crystal  symmetry  system  theory  remark  result
Sn2Au3Co3  P-6m2, hexagonal  +3% equibiaxial strain in (0001)  PBEsol  -  lattice constant a 5.968 Å; lattice constant c 4.150 Å; density 13.04 g/cm³; mean distance to the nearest neighbour 2.671 Å; shortest distance from Sn to its first shell of neighbours 2.616 Å; longest distance from Sn to its first shell of neighbours 2.987 Å
Hg2CdSe3  P3m1, trigonal  -  PBEsol  -  computed band gap 0.00 eV
GaFeNiO4  Imma, orthorhombic  -  r²SCAN  -  largest spin moment on one atom 3.990 μB
Sn2NiCu2Ag3  Amm2, orthorhombic  -  PBEsol  -  formation energy 0.02 eV/atom
PtSn2Hf2S10  P3m1, trigonal  -  LDA  -  mean electron effective mass 0.46 m_e
Ir2SrPbO6  P-6m2, hexagonal  -  SevenNet-l3i5 (machine-learned potential)  without LO-TO splitting  highest zone-center phonon frequency 693 cm-1
C54 titanium disilicide  -  +3% equibiaxial strain in (001)  r²SCAN  -  density of states within about 0.2 eV of the Fermi level 0.342 states/eV per atom; energy relative to the unstrained cell 22.30 meV/atom; mean in-plane stress, positive in tension 8.299 GPa
VGaC2  P3m1, trigonal  +1.5% [0001] uniaxial strain  PBE  -  density of states within about 0.2 eV of the Fermi level 0.285 states/eV per atom
HfSi2O6  C222, orthorhombic  +3.6% shear, axes [100] and [001]  LDA  -  computed band gap 4.74 eV
europium dihydride (EuH2)  Pnma, orthorhombic  -1.5% equibiaxial strain in (001)  PBEsol  -  net magnetic moment 2.33 μB/atom
HoFe2Sn2  I4/mmm  -  PET-OMat-S (machine-learned potential)  -  volume 20.3 Å³/atom
ordered Sn0.5Ge0.5  Imm2, orthorhombic  -  r²SCAN  -  volume 28.8 Å³/atom